Computed values

- Nb2CN in P63/mmc: r²SCAN net magnetic moment μ 0.00 μB/atom